DFT results

InGaZnO4 (amorphous, quench rate = 270 K/ps), In atom (bonded to 4 O; 3.66 Å from the defect) at an O vacancy (charge +2; the missing O was bonded to 1 In, 1 Ga and 1 Zn; nearest metals In at 1.9 Å, Zn at 2.0 Å, Ga at 2.5 Å, Ga at 3.1 Å and Ga at 3.3 Å) by r2SCAN (remark: such values missed their lab check, which had only other elements; a learned potential made the glass) -> C_Q(¹¹⁵In) 282 MHz, η (EFG) 0.36
C54-TiSi2(001)/C54-TiSi2(001) interface containing N at an areal density of 11.9 × 10¹⁴ atoms/cm², stack reads bottom to top, no relative rotation of close-packed rows, lattice constants a < b < c by PBEsol + Landauer transport (remark: the same calculation in r2SCAN missed its lab check on sharp joins of pure metals; an idealized interface) -> ASR (area-specific resistance) 3.40 fΩ m², mean electron reflection probability 64.7 %, Landauer conductance per unit area 0.1901 ×10¹⁵ S/m²
gas-phase reaction Cr(hfac)3 + H2O → Cr(OH)(hfac)2 + Hhfac, hfac: hexafluoroacetylacetonato by PBE0-D3(BJ) (remark: not checked against measurements) -> enthalpy change of the reaction at 298 K 142.1 kJ mol⁻¹, entropy of reaction, ΔS_rxn (T = 298 K, P = 1 bar) 77 J/(mol K)
clean W(110) surface, reaction MoCp2H2 → MoH(C5H5)2* + H* (MoCp2H2 = bis(cyclopentadienyl)dihydridomolybdenum) at a full inhibitor layer of acetylacetone (enol) (bound by Hacac → C5H7O2* + ½ H2; 2.7 per nm²), less one molecule per cell,, supercell area of 1.48 nm² by rev-vdW-DF2//r²SCAN+rVV10 (remark: not checked against measurements) -> adsorbed-product state energy with respect to the isolated reactants -2.43 eV